First-principles data

Task: estimate the HSE06 ΔSCF on r2SCAN+rVV10 geometries result for a surface Cu atom (bonded to 2 O, and to Cl of the adsorbate; 0.5 Å below the adsorbate-free surface's top heavy atom) beside reacted Si2Cl6 (split into Cl4Si2 (on Cu and O) and 2 × Cl (on Cu)) on pristine Cu2O (111) facet (surface coverage 0.81 nm⁻²) (remark: its lab check passed, but had no case like this; another termination may be more stable; the surface is metastable, as it has a lower form; other products may be lower; less sure, as electrons probably drifted into a level that the hole pulls down; less sure for a transition metal in a compound).
Answer: Cu 2p3/2 core-level shift with respect to the substrate line -0.58 eV